Simulation summary

Ba2Sr2MoRuO8 in Amm2 (-1% isotropic strain within the (001) plane) was studied in SevenNet-l3i5 (machine-learned potential), where its energy relative to the unstrained cell equals 2.223 meV/atom and its mean in-plane stress, positive in tension equals -2.383 GPa.
CoNi3 in Cmmm (-1% isotropic strain within the (001) plane) was studied in MEAM (force field), where its volume equals 10.8 Å³/atom.
Within GFN1-xTB (tight binding), CoNi3Si4 in Pmc21 (+1.6% isotropic strain within the (001) plane) (remark: doubtful: it relaxed to a cell whose proportions differ from the given one's by over 8%) is found to have an energy relative to the unstrained cell of 2.889 meV/atom and a mean in-plane stress, positive in tension of 1.765 GPa.
Within r²SCAN, SrPd2As2 in I4/mmm (at 8 GPa) (remark: without LO-TO splitting) is found to have a top optical phonon of 252 cm-1.
Within MACE-MPA-0 (machine-learned potential), Na3As-type rubidium arsenide (remark: without LO-TO splitting) is found to have a top optical phonon of 98 cm-1.
La2ScFeO6 in P4/mmm was studied in DFT-LDA, where its net moment equals 0.22 μB/atom.
Within GGA-PBEsol, hcp lithium (+2.4% isotropic strain within the (11-20) plane) is found to have a strain normal to the (11-20) plane of -1.727 %.
Within GGA-PBEsol, WVC2 in Pmm2 is found to have a density of states within about 0.2 eV of the Fermi level of 0.725 states/eV per atom and a mean Fermi velocity of 3.023 10⁵ m/s.